Calculated properties

We ran DFT-PBEsol on Sc₂SnN₃ in Immm and found that its Debye temperature Θ_D from the average sound velocity is 577.0 K.
We ran DFT-PBEsol on Cu₂PbSeTe₂ in Cmc2₁ and found that its Debye temperature Θ_D from the average sound velocity is 128.0 K.
We ran DFT-PBEsol on GaAl₂NAs₂ in Imm2 and found that its Debye temperature Θ_D from the average sound velocity is 421.5 K.
We ran DFT-PBEsol on VNi₅ in C2/m and found that its Debye temperature Θ_D from the average sound velocity is 519.7 K.
When PbSi₅ in Imm2 is calculated with DFT-PBEsol, the Debye temperature Θ_D from the average sound velocity is 381.0 K.
We ran GFN1-xTB (tight binding) on ordered Ge₀.₇Si₀.₃ in R3m and found that its Debye temperature Θ_D from the average sound velocity is 345.5 K.
We ran hybrid DFT (HSE06) on ZrAgIn in P6₃/mmc and found that its Debye temperature Θ_D from the average sound velocity is 309.4 K.
When ordered Cs₂NaP₀.₅As₀.₅ in P6̄m2 is calculated with DFT-PBEsol, the Debye temperature Θ_D from the average sound velocity is 131.6 K.
We ran DFT-PBEsol on ordered Li₃As₀.₅Sb₀.₅ in P6̄m2 and found that its Debye temperature Θ_D from the average sound velocity is 389.7 K.
When Mo4CuPt3 in Amm2 is calculated with DFT-PBEsol, the Debye temperature Θ_D from the average sound velocity is 400.4 K.
We ran DFT-PBEsol on Ba2Ag in P-3m1 and found that its Debye temperature Θ_D from the average sound velocity is 97.44 K.
When Ir₂CuZn in P4mm is calculated with DFT-PBEsol, the Debye temperature Θ_D from the average sound velocity is 351.7 K.
We ran PET-OMat-S (machine-learned potential) on GaIn3P3Sb in Cm and found that its Debye temperature Θ_D from the average sound velocity is 259.9 K.
When CsRbLa2O4 in P-6m2 is calculated with DFT-PBEsol, the Debye temperature Θ_D from the average sound velocity is 285.2 K.
When NbRuSi in P6̄m2 is calculated with rev-vdW-DF2, the Debye temperature Θ_D from the average sound velocity is 438.2 K.
We ran DFT-PBEsol on Sn₃Ge₃S₄Te₂ in Cm and found that its Debye temperature Θ_D from the average sound velocity is 224.3 K.
When Al2SSe2 in I41md is calculated with DFT-PBEsol, the Debye temperature Θ_D from the average sound velocity is 227.1 K.
We ran DFT-PBEsol on ordered ZnSn₀.₅Ge₀.₅N₂ in I4̄ and found that its Debye temperature Θ_D from the average sound velocity is 507.4 K.
When La₃P₂S in Immm is calculated with hybrid DFT (HSE06), the Debye temperature Θ_D from the average sound velocity is 339.7 K.
We ran DFT-PBEsol on MoPt2Au in P4/mmm and found that its Debye temperature Θ_D from the average sound velocity is 291.6 K.
When ordered Mg₀.₂₅Cd₀.₅Zn₀.₂₅S in P3m1 is calculated with DFT-PBEsol, the Debye temperature Θ_D from the average sound velocity is 260.9 K.
We ran DFT-PBEsol on Rb₂CdGeS₄ in I4̄ and found that its Debye temperature Θ_D from the average sound velocity is 161.1 K.
When ordered HgGa₀.₅Al₀.₅ in C2/m is calculated with hybrid DFT (HSE06), the Debye temperature Θ_D from the average sound velocity is 143.3 K.
We ran DFT-PBEsol on ScZr₄Zn in Cmmm and found that its Debye temperature Θ_D from the average sound velocity is 261.2 K.
We ran hybrid DFT (HSE06) on TiNi5 in Cmmm and found that its Debye temperature Θ_D from the average sound velocity is 480.9 K.
When TiSiS4 in I41/amd is calculated with DFT-PBEsol, the Debye temperature Θ_D from the average sound velocity is 488.4 K.
We ran DFT-PBEsol on Ru2PtAl3 in Cmmm and found that its Debye temperature Θ_D from the average sound velocity is 490.2 K.
We ran hybrid DFT (HSE06) on RuCu₃ in Cmmm and found that its Debye temperature Θ_D from the average sound velocity is 377.2 K.
We ran hybrid DFT (HSE06) on Li2CaThTe4 in P2/m and found that its Debye temperature Θ_D from the average sound velocity is 186.2 K.
We ran DFT-PBEsol on Ag₂PbS₂Te in Imm2 and found that its Debye temperature Θ_D from the average sound velocity is 151.3 K.
When SrBe2P2 in P-3m1 is calculated with DFT-PBEsol, the Debye temperature Θ_D from the average sound velocity is 521.4 K.
We ran DFT-PBEsol on ordered In₀.₅Al₀.₅Se in C2/c and found that its Debye temperature Θ_D from the average sound velocity is 183.7 K.